{"formula": "Sr4PtAs2", "sg": "I-42d", "case": "temperature: 300", "xc": "Boltzmann equation in r2SCAN", "Tr(κ_L)/3 at 300 K from DFT (r2SCAN) and the Boltzmann transport equation [W/m·K]": 1.07, "lattice thermal conductivity along the least conductive direction at 300 K (BTE, r2SCAN) [W/m·K]": 1.00, "lattice thermal conductivity anisotropy ratio κ_max/κ_min at 300 K (BTE, r2SCAN)": 1.20, "mean fractional phonon linewidth at T = 300 K from r²SCAN Boltzmann transport calculations [%]": 2.34, "off-diagonal fraction κ_OD/κ_L at 300 K (BTE, r2SCAN) [%]": 20.51}